Compound & Symmetry & Theory & Result \\
\hline
Gd24Ga7SbO48(11-1) surface & No. 8 & r2SCAN & surface energy γ 1.2 J m⁻² \\
Y3C & Immm & optB86b-vdW & total magnetic moment per atom 0.0 Bohr magnetons per atom \\